Simulation summary

- GaMn2Y2 (Cmmm): DFT-HSE06 K_0 89 GPa
- ordered Ga1.5Al0.5NP (P3m1): DFT-HSE06 K_0 121 GPa
- CuAg3 (P-6m2): EAM (force field) K_0 109 GPa
- Rb4SnP2 (R-3m): DFT-PBEsol K_0 12 GPa
- NbWVC3 (Imm2): DFT-PBEsol K_0 342 GPa
- RhCsFrF5 (Pmmm): DFT-HSE06 K_0 24 GPa
- ordered YSc0.5In0.5N2 (Pmmm): MACE-MPA-0 (machine-learned potential) K_0 159 GPa
- Cd2BaK2O4 (C2/m): MACE-MPA-0+D3(BJ) (machine-learned potential) K_0 44 GPa